First-principles data

Formula, Space group, Functional, Result
Na₄CdP₂, R3̄m, r2SCAN+rVV10, shear elastic modulus 13.7 GPa; Young's modulus E 35.1 GPa; Poisson's ratio σ 0.28; ρ_calc 2.44 g/cm^3; bulk modulus −V(∂P/∂V) 26.5 GPa; universal anisotropy 1.9
NdPmO2S, P3m1, r²SCAN, E_f -3.40 eV per atom